Simulation summary

compound  space group  case  functional  remark  computed band gap [eV]
ZrOTe  Cmc2$_1$, #36  -  r2SCAN+D3(BJ)  -  0.00
barium tin copper selenide BaSnCuSe$_3$  P2$_1$/m, #11  (010) surface, 8.3 Å film  HSE06  doubtful: the cells may differ in a second way, such as a distortion that only some of them made, so their differences needn't come from the stated change  1.16
Fe-Pd-Ni compound FePd$_2$Ni$_5$  I4/mmm, #139  -  PBEsol+SOC  -  0.00
Ta-Co compound Ta$_5$Co  C2/m, #12  (100) surface, 19.2 Å film  N12  -  0.00